Within r2SCAN+rVV10, AlCl3 adsorbed on bare monoclinic ZrO2(-111) (coverage 0.75 per nm², intact) (remark: at best metastable, as a reacted form is lower in r2SCAN+rVV10) is found to have an adsorption-induced deformation energy of the surface of 0.80 eV, an adsorbate preparation energy of 0.92 eV, an adsorbate-surface interaction energy E_int at the adsorbed geometry of -5.22 eV, an E_ads,nl (nonlocal dispersion part of the adsorption energy) of -0.40 eV, a change in zero-point vibrational energy on adsorption of 0.04 eV and a largest harmonic wavenumber of the adsorbed species of 806 1/cm.
Interstitial H (charge +1; 4.9 Å into the amorphous Si4O5N2 from the interface; nearest its centre are H at 0.0 Å, N at 1.0 Å and O at 2.0 Å) in a stack of Si4O5N2 on (001)-oriented Si was studied in PBEsol on HSE06 geometries (remark: atoms' shifts narrowly missed their lab check; one small model of the interface), where its defect-induced initial-state O 1s core-level shift for one atom 3.3 Å from the defect center equals 1.01 eV, its defect-induced initial-state N 1s core-level shift for one atom 3.4 Å from the defect center equals 0.67 eV, its initial-state O 1s BE shift due to the defect for the atom with the lower of 2 distinct values 3.4 Å from its center equals 0.97 eV and its initial-state contribution to the defect-induced O 1s binding-energy shift ΔE_B of an individual atom 3.4 Å from the defect center (algebraically higher of 2 distinct shifts at that distance) equals 1.06 eV.
Within hybrid DFT (HSE06), Zr on Al's site in alpha-Al2O3 (R-3c) (in its lowest form at each charge) (remark: the supercell may bias an open shell's anisotropy; not checked against measurements) is found to have a change in defect formation energy at -1.5% volumetric strain under hydrostatic deformation, charge state 0 of 293 meV, a change in defect formation energy at +1.5% volumetric strain under hydrostatic deformation, charge state 0 of -285 meV, a ΔE_form (-2% biaxial strain, (001) plane, q = 0) of 707 meV, a ΔE_form (+2% biaxial strain, (001) plane, q = 0) of -687 meV, an E_form(ε = -1%) − E_form(ε = 0), uniaxial σ ∥ [100], q = 0, lowest-energy orientation of 111 meV and an E_form(ε = +1%) − E_form(ε = 0), uniaxial σ ∥ [100], q = 0, lowest-energy orientation of -131 meV.
The N_i defect in ordered Hf0.5Zr0.5O2 (Pc) (polar orthorhombic phase, Hf and Zr in alternate (001) planes, charge +1, atom: N with 2 O at 1.41 to 1.51 Å, 1 Zr at 2.10 Å and 1 Hf at 2.17 Å, part of the defect) was studied in HSE06 ΔSCF on r2SCAN geometries (remark: such values missed their lab check), where its ΔE_B(N 1s) relative to N_O (q = -1) equals 5.78 eV.
Within DFT (PBEsol), the band of the antisymmetric Mo-O stretch of O bonded to Mo (one mode per cell) at the reacting site after the step Si-H* + MoO2Cl2 → Si-MoO2Cl* + HCl on hydrogen-terminated Si-face 4H-SiC(0001) surface (one H on each surface Si) (in-plane cell area of 1.0 nm²) (remark: the product may have lower forms) is found to have an average length of the stretching bonds of 1.683 angstrom.
H2 adsorbed on β-Si3N4(0001) with 6.0 OH and 6.0 NH per nm², carrying the product of Ru(dmbd)(CO)3 → Ru(dmbd)(CO)2* + CO (1.50 nm² cell, gas at 10 Pa) was studied in transition-state theory on r2SCAN+rVV10 (remark: not checked against measurements; the slab has a lower form), where its log10 θ_eq of the intact molecule at 250 °C, neglecting reactions equals -7.7.
Within hybrid DFT (HSE06), Mo on S's site beside a vacancy of S across the layer in free-standing monolayer 2H-MoS2 (remark: not checked against measurements) is found to have a binding energy of the complex (neutral defects, energy cost of separating the pair) of -0.12 eV.
ZrCl4 adsorbed on fluorinated β-Ga2O3(010), with 2.9 terminal F and 8.7 bridging F per nm² (coverage 0.73 per nm², intact) was studied in r2SCAN+rVV10 (remark: the surface is metastable, as it has a lower form; a bond of the surface opens), where its shortest bond from adsorbate Cl to surface Ga equals 2.22 angstrom, its shortest bond from adsorbate Zr to surface F equals 2.18 angstrom, its shortest bond from adsorbate Zr to surface O equals 2.31 angstrom and its largest Zr-Cl bond length change upon adsorption equals 0.371 angstrom.
Within DFT (r2SCAN), an O atom (bonded to 2 In and 2 Zn; 3.62 Å from the defect) at interstitial H (charge -1; as a hydroxyl; nearest metals Zn at 2.4 Å, In at 2.5 Å, Zn at 2.6 Å, In at 2.6 Å and Zn at 2.8 Å) in amorphous In-Zn oxide (In:Zn = 1:3) (remark: not checked against measurements; a learned potential made the glass; metals trap two of the electrons, and in HSE06 such forms are almost never as stable as charge +1; includes a lasting rearrangement of the glass; without the cell's charged background, about 0.2 eV higher per unit of positive charge; with the core hole its sign may differ) is found to have an initial-state O 1s core-level binding energy shift relative to the O average in the defect-free film of 0.12 eV and an initial-state contribution to the O 1s binding energy shift, referenced to the same atom with no defect present of 0.00 eV.
Within RPA+rSE@PBEsol//r2SCAN+rVV10, NH3 adsorbed on H-terminated Ge(100)-(2×1) with one H per dimer atom (adsorbed without dissociation, 0.78/nm²) (remark: not checked against measurements) is found to have an adsorption energy (negative if bound) of -0.29 eV.
InP:C (F-43m, N_C = 7.3×10²⁰ cm⁻³, 3.7% of P sites) (periodic impurity array (q = 0), undoped r2SCAN+rVV10 latt. params., w/o SOC) was studied in TASK on r2SCAN geometries (remark: the same calculation in HSE06 missed its lab check), where its calculated E_g(charged) − E_g(neutral) for the undoped host with as many holes in jellium equals 0.017 eV, its increase in the absorption threshold energy on adding the same number of holes to the undoped host in jellium equals 0.385 eV, its Drude effective mass of the pure host with as many valence-band holes on a homogeneous negative background equals 0.503 m_0 and its bare plasma energy of the undoped host with the same number of holes in jellium equals 1.41 eV.
Within scalar-relativistic r2SCAN, the isolated neutral Rb–Hg diatomic system (lowest state found, E_int/V_nn, with V_nn the nuclear repulsion energy) (remark: not checked against measurements) is found to have a screening function φ(0.35 Å) of 0.0827, a screening function φ(0.4 Å) of 0.0653, a screening function φ(0.45 Å) of 0.0517, a screening function φ(0.5 Å) of 0.0409, a screening function φ(0.6 Å) of 0.0265 and a screening function φ(0.7 Å) of 0.0181.
an extra Zn atom in amorphous Ta36Si14N50 (relaxed from the largest voids, mean over sites) was studied in DFT (r2SCAN) (remark: a learned potential made the glass), where its Zn Bader charge at the local minimum equals 0.80 e, its Zn Bader volume at the local minimum equals 11.7 Å³, its magnetic moment of Zn at rest equals 0.0 μB and its d_NN of Zn at its relaxed site equals 2.01 angstrom.
Within r2SCAN+rVV10//rev-vdW-DF2, SiClI3* on Co/Si-terminated CoSi(100) (remark: the same calculation in rev-vdW-DF2 missed its lab check; an adsorbate has partly split; the slab's lower magnetic state isn't used) is found to have an adsorption energy E_ads (negative = bound) of -3.05 eV and a ΔE_form (ref. HCl(g), SiH4(g), HI(g), H2(g)) of -5.91 eV.
SnO2:Sb (P42/mnm, 4.17% of the Sn sublattice, [Sb] = 1.1×10²¹ cm⁻³) (regularly spaced neutral dopants, constrained to the pristine r2SCAN cell, no SO coupling) was studied in LAK on r2SCAN geometries (remark: the same calculation in HSE06 missed its lab check), where its electron optical effective mass equals 0.404 m_0 and its unscreened Drude plasma energy equals 1.98 eV.
The W_In defect in ZnGaInO4 (P2/m) (cation-ordered structure, In site coordinated by 6 O, average distance 2.19 Å, total magnetic moment 1 μB for q = +2 and 2 μB for q = +1) was studied in hybrid DFT (HSE06) (remark: such barriers missed their lab check, and real ones can be far lower), where its classical thermal barrier for electron capture from the 1D configuration-coordinate model, starting charge state +2 equals 0.08 eV and its E_b,p (classical, CC diagram, q = +1 before capture) equals 0.94 eV.